DFT results

1. As2BaO11Sb2 (R-3m): DFT (LDA) formation enthalpy -1.80 eV atom⁻¹
2. Cd2S2Se3Zn3 (R3m), biaxially strained by +2% in the (11-20) plane, cell otherwise fixed: DFT-HSE06 computed minimum vertical band gap 1.573 eV, strain energy 8.175 meV per atom, mean in-plane stress σ_∥ (positive = tensile) 2.607 GPa
3. BIn2N5Y2 (R-3m): DFT-r2SCAN (remark: without LO-TO splitting) maximum zone-center phonon frequency (no LO-TO splitting) 694 cm⁻¹
4. Rb2Pt3Te4 (Fmmm): DFT-PBEsol mean atomic volume 31.0 Å³ per atom
5. KInSi (potassium indium silicide) (P-6m2): DFT-PBEsol shear modulus (VRH average) 18.95 GPa, E_VRH 46.67 GPa, elastic tensor component C11 96.27 GPa, elastic tensor component C12 32.22 GPa, elastic tensor component C13 3.64 GPa, elastic tensor component C33 34.17 GPa
6. BaCuSn3 intermetallic (I4mm), ε_biax = +1% in the (100) plane: DFT-PBEsol density of states N(E) averaged over approximately E_F ± 0.2 eV 0.266 states/eV per atom, strain energy 1.299 meV per atom, mean in-plane stress σ_∥ (positive = tensile) 0.698 GPa
7. In3GaPAs3 (Amm2): AM05 (remark: doubtful: it includes the strain energy of another functional's geometry) formation enthalpy -0.21 eV atom⁻¹
8. SrHfAu2 intermetallic (P4/mmm): optB86b-vdW formation enthalpy -0.57 eV atom⁻¹
9. LaNiPtGa intermetallic (R3m): DFT-PBEsol (remark: doubtful) mean Fermi speed 4.585 10⁵ m/s
10. rock salt cadmium monosulfide (Fm-3m), [110] axis strained uniaxially by +1%: DFT-PBEsol (remark: doubtful: the gap is so narrow that the bands may be crossed or inverted) computed band-gap energy 0.05 eV [observed: unstrained CdS (P63mc): band gap = 2.45 eV (298 K)]
11. ordered MnAl0.75In0.25 (I4/mmm): RPA@PBEsol (remark: doubtful: it includes the strain energy of another functional's geometry) formation enthalpy -0.14 eV atom⁻¹
12. Ga2AlNP2 (P3m1), +3% biaxial strain in the (0001) plane: DFT-PBEsol lowest zone-center optical phonon frequency (negative if imaginary) 72.91 cm⁻¹
13. SrSnF6 (strontium tin fluoride) (Fm-3m): DD-r2SCANH computed minimum vertical band gap 12.88 eV
14. InGa5P6 (P31m): AM05 computed minimum vertical band gap 1.226 eV
15. Cu2NiAl3 intermetallic (P4/mmm): HSE12s lowest zone-center optical phonon frequency (negative if imaginary) 118.2 cm⁻¹
16. BeZn5SSe5 (Pm), at 1 GPa: DFT-PBEsol (remark: without LO-TO splitting) maximum zone-center phonon frequency (no LO-TO splitting) 488 cm⁻¹